compound & symmetry & case & method & surface energy γ [J/m^2] \\
\hline
CdSnAsSb & Cc & (010) surface, 13.4 Å film & PET-MAD-S 1.6+D3(BJ) (machine-learned potential) & 0.6 \\